Simulation summary

## α-cristobalite SiO$_2$(101) surface with 4.9 single silanol groups/nm², reaction O-H* + Si3H8 → O-SiH2(SiH3)* + SiH4 (first ligand exchange), 1.63 nm² surface cell
r²SCAN+rVV10 results
remark: this method missed its lab check on barriers
activation energy from the adsorbed state: 1.80 eV
energy of the transition state with respect to the infinitely separated reactants: 1.31 eV
backward activation energy from the adsorbed product complex: 2.48 eV
effective barrier with desorption included (largest climb from any state to a later one along the reaction path): 1.80 eV

## amorphous indium-zinc oxide (5:1 In:Zn), O atom (neighbours Zn at 2.00 Å (which has 5 O), In at 2.09 Å (6 O), In at 2.12 Å (6 O); 2.66 Å from the defect) at an O vacancy (charge +2; the missing O was bonded to 4 In; nearest metals In at 2.0 Å, In at 2.5 Å, In at 2.9 Å, In at 3.0 Å and Zn at 3.2 Å), 1 eV smearing, energy calibration from the experimental ZnO peak position
r²SCAN with half a core hole results
remark: such values missed their lab check; a learned potential made the glass; includes a lasting rearrangement of the glass
O K-edge absorption onset at a cross section of 0.25 Mb: 530.67 eV
O K-edge XAS intensity-weighted average energy (IWAE, 528–548 eV): 538.36 eV
X-ray absorption peak energy E$_p$ (O K edge, 1st of 2 peaks): 532.9 eV
O K-edge XAS peak position (peak 2 of 2): 538.2 eV

## Si vacancy defect near the (001) Si/HfO$_2$ interface, 8.5 Å into the Si from interface 2, the lower (001) face of Si against HfO2, at a site bonded to 4 Si
HSE results
remark: one site in one model
net spin moment, q = -1: 1 μ_B
shortest Si–Si internuclear distance across the vacancy with defect charge q = -1: 2.70 Å
Hirshfeld spin moment of the Si atom carrying the most spin, charge state -1: 0.41 μ_B

## homogeneous gas-phase protolytic reaction between SiH$_3$F and H$_2$ producing SiH$_4$ and HF
PBE0-D3(BJ)//ωB97X-D3(BJ) results
ΔH$_r$(T = 298 K): 103.7 kJ/mol

## the reaction cyclo[C(CHC)CCCHCH]* → cyclo[CCCCHCH]* + CHC* on Ru(10-15) precovered with 8.9 O per nm², 1.35 nm² cell
harmonic transition-state theory on r²SCAN+rVV10//rev-vdW-DF2 results
remark: the same calculation in rev-vdW-DF2 missed its lab check on clean surfaces' barriers; the layer rearranges into a higher form than its reference, and a lower one may exist; the search may have missed a lower arrangement of the layer
200 °C forward rate constant, log10(k/s⁻¹): -2.7
300 °C forward rate constant, log10(k/s⁻¹): 0.1
400 °C forward rate constant, log10(k/s⁻¹): 2.1
log10(k$_{rev}$/s⁻¹) at 300 °C, per site at unit coverages: 7.3

## m-HfO$_2$, Sr$_\text{Hf}$-Va$_\text{O}$, 3-fold Hf-coordinated O site, mean distance 2.08 Å, total magnetic moment 0 μB for q = +2 and 1 μB for q = +1, metastable configuration for q = +1
r²SCAN results
remark: one charge is never the lowest (negative U); such values missed their lab check
relaxation energy in charge state +2, from the equilibrium geometry of charge state +1: 1.23 eV
Huang–Rhys factor in charge state +2, starting from the geometry of charge state +1: 41
ħω_eff, charge state q = +2, along the +2/+1 configuration coordinate: 25 meV
relaxation energy in charge state +1, from the equilibrium geometry of charge state +2: 1.07 eV
Huang–Rhys factor in charge state +1, starting from the geometry of charge state +2: 33
ħω_eff, charge state q = +1, along the +2/+1 configuration coordinate: 27 meV

## F* on Al-terminated Al$_3$Ta(110) with I preadsorbed at a coverage of 2.9 nm⁻², 1.4 nm² surface supercell
r²SCAN+rVV10//rev-vdW-DF2 results
remark: the same calculation in rev-vdW-DF2 missed its lab check on clean surfaces
ΔE$_{ads}$ (negative for stable adsorption): -5.24 eV
shift in adsorption energy vs. the clean surface (positive if weaker): 0.18 eV

## beta-Ga$_2$O$_3$, Va$_\text{Ga}$-H$_\text{i}$, Ga site in a shell of 4 O, mean radius 1.84 Å, charge states +2 and +1 with net moments of 2 μB and 1 μB respectively
r²SCAN + one-dimensional multiphonon theory with HSE06 coupling results
remark: the same atoms are lower as another defect; one vibration describes it poorly; the host also self-traps holes; from an extrapolated curve; the repulsion is overstated; such values missed their lab check badly, and real capture can be far faster
direct multiphonon-emission cross section for valence-band hole capture at 300 K, q = +1: 3e-24 cm²